With DFT-r2SCAN, we obtain for self-trapped holes (a peroxide at charge +2) in amorphous Ga-Zn oxide (Ga:Zn = 1:2) (Fermi level at the conduction band minimum, against the perfect film) (remark: a learned potential made the glass; not checked against measurements, and a related check on crystals missed) a standard deviation of the site-resolved formation energy at the valence band maximum (q = +2) of 0.47 eV.